the gas-phase addition MoO2F2 + HI → MoO(OH)F2I by PW6B95-D3(BJ)//ωB97X-D3(BJ) (remark: not checked against measurements) -> activation enthalpy at 298 K (from separated reactants, singlet path) 54.7 kJ/mol
the gas-phase reaction AsH2I → AsH + HI by ωB97M-V (remark: not checked against measurements; spin-contaminated; the products need a change of spin) -> activation enthalpy at 298 K (one step) 215.9 kJ/mol, Gibbs energy of activation at 298 K and 1 bar (one step) 212 kJ/mol, Gibbs energy of activation at 500 K and 1 bar (one step) 208 kJ/mol, Gibbs energy of activation at 700 K and 1 bar (one step) 204 kJ/mol, activation entropy at 298 K and 1 bar (one step) 15 J/(mol K)